PET-OMat-S (machine-learned potential) run on TiMoC2 (R-3m), (10-10) face, thickness t = 5.3 Å finished: surface energy = 2.95 J/m2
DFT-LDA run on SrAgIn2 (R-3m), (11-20) face, thickness t = 7.0 Å (remark: doubtful: it includes the strain energy of another functional's geometry) finished: surface energy = 0.82 J/m2